Calculated properties

We ran r²SCAN on F on C's site at the C core of the basal 90° Shockley partial in SiC (P63mc) (4H polytype, Burgers vector 1/3⟨1-100⟩, line along ⟨11-20⟩, glide plane (0001), core structure: glide set, with the double-period reconstruction, one defect per 12.3 Å of line) (remark: not checked against measurements) and found that its (+1/-1) transition level above the bulk valence band maximum for the defect at the dislocation core is 2.10 eV, its charge transition level ε(+3/+1) in the bulk, relative to the VBM is 0.74 eV, its charge transition level ε(+1/0) in the bulk, relative to the VBM is 2.42 eV and its charge transition level ε(0/-1) in the bulk, relative to the VBM is 2.60 eV.
We ran HSE06 on r2SCAN geometries on the gallium vacancy in the arsenic core of the 30° Shockley partial in gallium arsenide (GaAs) (F-43m, No. 216) (Burgers vector 1/6⟨112⟩, line along ⟨110⟩, glide plane (111), core structure: glide set, with its core atoms paired along the line, one defect per 16.0 Å of line) (remark: not checked against measurements; includes the potential of a charged line, which depends on the cell) and found that its (+1/-1) transition level above the bulk valence band maximum for the defect at the dislocation core is 0.50 eV, its (-1/-2) transition level above the bulk valence band maximum for the defect at the dislocation core is 0.53 eV and its (-2/-3) transition level above the bulk valence band maximum for the defect at the dislocation core is 0.81 eV.
We ran HSE06 on r2SCAN geometries on a Si vacancy at an extrinsic Frank partial in silicon (Si) (Fd-3m, No. 227) (Burgers vector 1/3⟨111⟩, line along ⟨110⟩, fault plane (111), core structure: 5/7 ring, with every atom fourfold, one defect per 15.4 Å of line) (remark: not checked against measurements) and found that its charge transition level ε(-1/-2) in the bulk, relative to the VBM is 0.94 eV.